First-principles data

[MACE-MPA-0 (machine-learned potential)] Sn4SSeTe2 in C2/m: mean atomic volume = 29.5 Å³/atom
[DFT-PBEsol] SnWO₅ in Pm, No. 6, under uniaxial strain of +3.6% in the [001] direction, other dimensions fixed: calculated VBM–CBM gap = 0.38 eV